Computed values

formula  space group  system  theory  result
Ca3VN3  Cmcm  Pb substituting for V, 1 in 4  HSE06  ΔE$_{sub}$ 5.4 eV
Cr$_{5}$Ir  P4/mmm, #123  -  PBEsol  volume 12 Å^3/atom